formula & space group & case & theory & remark & result \\
\hline
Ti$_2$Al & Pnma & (010) face, 9.0 Å thick film & GGA-PBEsol & - & work function φ 4.4 eV \\
Ca$_2$MnI$_6$ & - & neutral Mn-on-Ca antisite defect (MnCa) in a sheet, cell size N$_{atoms}$ = 36 & DFT-LDA & - & VBM depth below vacuum 6.0 eV \\
AgInP$_2$Se$_6$ & P-31c & - & DFT-LDA & doubtful: it includes the strain energy of another functional's geometry & formation energy from the elements -0.2 eV per atom \\
Ca$_2$Ni$_4$AlSi$_3$ & C222 & Sb dopant on a Si site (SbSi) (4-fold site), site fraction 1/9 & r2SCAN+SOC & - & energy of substitution 0.2 eV \\